DFT results

| formula | system | theory | remark | mode 1 harmonic frequency (6 modes sorted low to high) [1/cm] | mode 2 harmonic frequency (6 modes sorted low to high) [1/cm] | mode 3 harmonic frequency (6 modes sorted low to high) [1/cm] | mode 4 harmonic frequency (6 modes sorted low to high) [1/cm] | mode 5 harmonic frequency (6 modes sorted low to high) [1/cm] | mode 6 harmonic frequency (6 modes sorted low to high) [1/cm] |
|---|---|---|---|---|---|---|---|---|---|
| gaseous RuFCl2⁺ | triplet, cation of: dichlorofluororuthenium | ωB97X-D3(BJ) | a ground state's spin is unsure | 78 | 129 | 169 | 492 | 527 | 793 |